Calculations on Rb2ScCl5 (P4/mmm) with WC yield a heat of formation of -2.27 eV atom⁻¹.